r2SCAN+rVV10 predicts that C11H12Br2N2Pd in No. 2 has a hole mass (at 4° from [1−11]) of 7.7 m_e and a hole mass (at 20° from a) of 49 m_e.

r2SCAN+rVV10 predicts that Tl3Sr2NpS6 in No. 12 has a hole mass (along c) of 0.63 m_e, a hole mass (normal to the bc plane) of 1.2 m_e and a hole mass (along b) of 1.9 m_e.

r2SCAN predicts that MgTaNbO6 in No. 18 has a hole mass (along a) of 3.6 m_e, a hole mass (along c) of 4.9 m_e and a hole mass (along b) of 8.9 m_e.

r2SCAN gives CaGaO(BO3) in No. 37 a hole mass (along c) of 9.2 m_e, a hole mass (along a) of 23 m_e and a hole mass (along b) of 40 m_e.

r2SCAN gives SrCaSn in No. 11 a hole mass (along b) of 0.46 m_e, a hole mass (at 2° from a) of 0.87 m_e and a hole mass (at 2° from the normal to the ab plane) of 5.9 m_e.

r2SCAN+U gives GaCrMoO6 in No. 102 a hole mass (in the ab plane) of 4.2 m_e and a hole mass (along c) of 17 m_e.

r2SCAN predicts that Sr3MoO6 in P21/c has a hole mass (at 15° from the normal to the ab plane) of 4.3 m_e, a hole mass (along b) of 4.4 m_e and a hole mass (at 15° from a) of 9.1 m_e.

r2SCAN+rVV10 gives C6H12N2O5 in No. 15 a hole mass (at 4° from c) of 4.2 m_e, a hole mass (along b) of 14 m_e and a hole mass (at 4° from the normal to the bc plane) of 18 m_e.

r2SCAN+rVV10 gives KLiWS4 in No. 11 a hole mass (along b) of 0.60 m_e, a hole mass (at 20° from the normal to the bc plane) of 2.7 m_e and a hole mass (at 20° from c) of 9.2 m_e.

r2SCAN+rVV10 predicts that K3SmAs2S8 in No. 15 has a hole mass (at 9° from the normal to the bc plane) of 0.97 m_e, a hole mass (along b) of 1.0 m_e and a hole mass (at 9° from c) of 4.8 m_e.

r2SCAN gives Na2CaPuF8 in I-4m2 a hole mass (in the ab plane) of 48 m_e and a hole mass (along c) of 13 m_e.

r2SCAN+rVV10 predicts that C21H13BF2N2S in P-1 has a hole mass (at 3° from c) of 4.1 m_e and a hole mass (at 21° from [1−10]) of 49 m_e.

r2SCAN gives K2TiSi3O9 in No. 176 a hole mass (in the ab plane) of 6.6 m_e and a hole mass (along c) of 2.7 m_e.

r2SCAN+rVV10 predicts that Ba3ScSb3 in No. 14 has a hole mass (along b) of 1.1 m_e, a hole mass (at 18° from the normal to the ab plane) of 1.4 m_e and a hole mass (at 18° from a) of 4.8 m_e.

r2SCAN+rVV10 predicts that C10H14Cl6N4Sn in P-1 has a hole mass (at 15° from [110]) of 9.4 m_e, a hole mass (at 17° from [1−10]) of 20 m_e and a hole mass (at 17° from the normal to the ab plane) of 29 m_e.

r2SCAN+rVV10 predicts that PO2F in No. 19 has a hole mass (along c) of 4.8 m_e, a hole mass (along b) of 5.4 m_e and a hole mass (along a) of 5.5 m_e.